First-principles data

transition-state theory on optB88-vdW//r2SCAN+rVV10 (no better than guessing on published processes) run on bare Ru(0001) versus methylated amorphous SiO2 (a model of SiOCH), with 2.8 Si-CH3 and 1.4 OH per nm², initial uptake of RuO4 after the inhibitor 3-hexyne (100 Pa; a layer with a one-molecule gap in each cell wherever it stays), precursor at 10 Pa (remark: r2SCAN+rVV10 missed its lab check on sticking probabilities; first steps on ideal surfaces, not a film's selectivity; one patch of a glass that a learned potential made; the slab may have a lower form; this approach missed its lab check on selectivity; uptake on Ru(0001) may be too high; uptake on SiOCH may be too low) finished: log10 uptake rate on Ru(0001) minus log10 uptake rate on SiOCH at 150 °C = 12.0, log10 uptake rate on Ru(0001) minus log10 uptake rate on SiOCH at 250 °C = 10.5, log10 uptake rate on Ru(0001) minus log10 uptake rate on SiOCH at 350 °C = 9.5